| Crystal | Space group | System | Functional | Remark | Formation energy E_f [eV] |
|---|---|---|---|---|---|
| Sr2AuAl7 | #99 | Sr_i^{0}, relative to the pure elements, supercell of 40 atoms | PET-OMAD-S (machine-learned potential) | - | 3.18 |
| TiRu3Al2 | #123 | Ru_Al^{0}, relative to the pure elements, supercell of 24 atoms | MACE-MPA-0 (machine-learned potential) | - | 2.22 |
| C3N | Cmmm | neutral N vacancy, 32-atom cell, C-rich | rev-vdW-DF2 | doubtful: it includes the strain energy of another functional's geometry | 5.18 |
| ScTl2InBr6 | #146 | Sc_Tl^{0} (site 2 of 2), relative to the pure elements, supercell of 30 atoms | PBEsol | - | -0.09 |
| CoPt6Ni5 | #123 | V_Pt^{0} (next to 2 Co, 6 Ni and 4 Pt), relative to the pure elements, supercell of 48 atoms | MACE-MPA-0 (machine-learned potential) | - | 1.73 |
| Mg2Pt3Pd8 | #2 | V_Mg^{0}, relative to the pure elements, supercell of 26 atoms | r2SCAN | - | 3.33 |
| SnGe | #187 | V_Sn^{0} (site 2 of 3), 36-atom supercell, Ge-rich conditions | SevenNet-l3i5 (machine-learned potential) | doubtful: a label or description may not fit the structure that was computed | 1.34 |
| La2Pt3PdSn2 | #156 | V_Pd^{0}, relative to the pure elements, supercell of 32 atoms | rSCAN | doubtful: it includes the strain energy of another functional's geometry | 0.88 |
| NaTlS3 | Cm | neutral Na-on-Tl antisite, 30-atom cell, from the pure elements | HSE06 | doubtful: it includes the strain energy of another functional's geometry | -1.33 |
| CuTi4InSe8 | #119 | V_Se^{0} (next to 1 In and 3 Ti), relative to the pure elements, supercell of 28 atoms | PET-OMat-S (machine-learned potential) | - | 2.08 |
| TaWMo3N5 | #156 | Ta_W^{0}, relative to the pure elements, supercell of 40 atoms | PBEsol | - | -2.06 |
| Y2Fe3Al | #166 | V_Y^{0}, relative to the pure elements, supercell of 24 atoms | HSE06 | doubtful: it includes the strain energy of another functional's geometry | 1.47 |
| ZrNbTe4 | C2/m | neutral Zr-on-Nb antisite, 36-atom cell, from the pure elements | rVV10 | - | -1.50 |
| Cd3Zn2Te5 | #119 | V_Cd^{0} (site 1 of 2), relative to the pure elements, supercell of 30 atoms | PBEsol | - | 2.48 |
| ZrPt5As | #123 | Pt_Zr^{0}, relative to the pure elements, supercell of 28 atoms | rVV10 | doubtful: it includes the strain energy of another functional's geometry | 3.67 |
| Rh3IrGe4 | Pm | neutral Ge-on-Ir antisite, 32-atom cell, from the pure elements | r2SCAN | - | 1.31 |
| Ca2Zn7Al | #115 | V_Zn^{0} (site 3 of 5), relative to the pure elements, supercell of 30 atoms | LDA | doubtful: it includes the strain energy of another functional's geometry | 1.46 |
| Ta3Nb2C2N3 | #156 | C_N^{0} (next to 6 Nb), relative to the pure elements, supercell of 40 atoms | TM | doubtful: it includes the strain energy of another functional's geometry | 2.08 |
| InGa6As4Sb3 | P1 | neutral Sb-on-Ga antisite (site 2 of 6), 28-atom cell, from the pure elements | vdW-DF2 | doubtful: it includes the strain energy of another functional's geometry | 2.54 |
| ScPdAuZn | #216 | Au_Pd^{0}, relative to the pure elements, supercell of 32 atoms | LDA | doubtful: it includes the strain energy of another functional's geometry | 0.09 |
| BaCaAu2Sb2 | #164 | V_Au^{0}, relative to the pure elements, supercell of 24 atoms | LDA | doubtful: it includes the strain energy of another functional's geometry | 0.96 |
| Zr3PdNiCuAl3 | P-6 | neutral Ni-on-Zr antisite, 27-atom cell, from the pure elements | r2SCAN | - | 2.21 |
| CsLiMgS2 | #12 | V_S^{0} (5-fold site), relative to the pure elements, supercell of 30 atoms | r2SCAN | - | 4.86 |
| Ta3Nb2Au | #123 | Nb_Ta^{0} (next to 4 Au, 4 Nb and 6 Ta), relative to the pure elements, supercell of 24 atoms | TPSS | doubtful: it includes the strain energy of another functional's geometry | -0.05 |
| Sr3PdSn3Bi2 | #157 | V_Sn^{0}, relative to the pure elements, supercell of 27 atoms | LDA | doubtful: it includes the strain energy of another functional's geometry | 0.99 |
| LaRh2Zn3 | P6/mmm | neutral Rh vacancy, 36-atom cell, from the pure elements | PBEsol | - | 1.42 |
| HfW2TiO8 | #44 | V_W^{0} (site 1 of 2), relative to the pure elements, supercell of 36 atoms | TM | doubtful: it includes the strain energy of another functional's geometry | -0.44 |
| Bi3InS6 | #36 | V_Bi^{0} (site 1 of 2), relative to the pure elements, supercell of 40 atoms | LDA | doubtful: it includes the strain energy of another functional's geometry | 4.09 |
| LaRuNAs | P4/nmm | neutral La vacancy, 32-atom cell, from the pure elements | TM | doubtful: it includes the strain energy of another functional's geometry | 4.99 |
| Fe12PtPd3 | Im-3m | neutral Pd-on-Fe antisite, 32-atom cell, from the pure elements | r2SCAN | - | -0.36 |
| La2Au4GaSi3 | #115 | La_Au^{0} (site 1 of 3), relative to the pure elements, supercell of 30 atoms | HSE06 | doubtful: it includes the strain energy of another functional's geometry | 1.67 |
| YIrZn | #63 | V_Ir^{0}, relative to the pure elements, supercell of 36 atoms | PBEsol | - | 1.57 |